Calculated properties

Within DFT (r2SCAN), Nb3CN2 [Cm] is found to have an atomic volume of 11.1 Å³/atom.